HSE06 predicts that Li10Mg4O9 (P42/nmc) has an energy of formation of -2.2 eV per atom.